Calculated properties

interstitial F at the coincidence interface of Si-terminated NiSi2(111) with O-terminated α-quartz SiO2(0001), most stable interstitial site that displaces no host atom, one solute atom per 0.88 nm², matched at 7:4 surface cells, rotated by 19.1°, SiO2 strained by 2.4% and 2.4% by r2SCAN (remark: not checked against measurements; an idealized interface, with no sites tried inside the SiO2; the partner has distorted) -> interstitial segregation energy with respect to bulk NiSi2 (negative if segregation is exothermic) -4.04 eV